{"formula": "a free-standing (101) film of 12 cation layers cut from polar orthorhombic (Pca21) HfO2", "case": "polar axis c, 1×2 cell, with 1 × (O²⁻ added on the positive face and O²⁻ taken off on the negative face) per 73 Å² cell", "xc": "r2SCAN+rVV10", "remark": "not checked against measurements", "mean cation–O bond length for 2-coordinate O on the negatively polarized surface [Å]": 2.02, "⟨q_Bader⟩ of O bound to 2 cations at the P− face [e]": -1.28, "mean cation–O bond length for 3-coordinate O on the negatively polarized surface [Å]": 2.12, "⟨q_Bader⟩ of O bound to 3 cations at the P− face [e]": -1.31}
{"formula": "slab model of the orthorhombic Pca21 ZrO2 (110) surface (free-standing, 8 cation layers)", "case": "polarization axis c, +1.5% applied biaxial strain, adsorbate-free", "xc": "r2SCAN+rVV10", "remark": "not checked against measurements", "mean surface M–(μ_2-O) bond distance [Å]": 2.01, "mean net Bader charge of surface O coordinated to 2 metal atoms [e]": -1.25, "mean surface M–(μ_3-O) bond distance [Å]": 2.14, "mean net Bader charge of surface O coordinated to 3 metal atoms [e]": -1.32}
{"formula": "slab model of the orthorhombic Pca21 Hf0.5Zr0.5O2 (001) surface (free-standing, 6 cation layers)", "case": "polar axis c, Hf and Zr in alternate planes, at +3% biaxial strain, bare, faces named by its polarization as cut", "xc": "r2SCAN+rVV10", "remark": "not checked against measurements; the film left that phase as it relaxed, and what it became depends on the search", "average M–O_2c bond length on the positive polar face [Å]": 1.97, "average net atomic charge (Bader) of oxygen with 2 cation neighbors at the polarization's positive face [e]": -1.21, "average M–O_4c bond length on the positive polar face [Å]": 2.26, "average net atomic charge (Bader) of oxygen with 4 cation neighbors at the polarization's positive face [e]": -1.39}